Computed values

K2FeAs2O8 [P-3] by r2SCAN+U → K 3p PDOS per atom integrated over occupied states 6.0, occupied K 3p band center relative to the valence band maximum -11.30 eV, Fe 3d PDOS per atom integrated over occupied states 5.6, occupied Fe 3d band center relative to the valence band maximum -5.61 eV, As 4s PDOS per atom integrated over occupied states 0.5, occupied As 4s band center relative to the valence band maximum -8.33 eV
rubidium lithium fluoride Rb3Li2F6 [Fmmm] by r2SCAN meta-GGA → Rb 4p PDOS per atom integrated over occupied states 6.0, centroid of the occupied Rb 4p PDOS (EF = 0) -6.93 eV, F 2p PDOS per atom integrated over occupied states 5.7, centroid of the occupied F 2p PDOS (EF = 0) -1.01 eV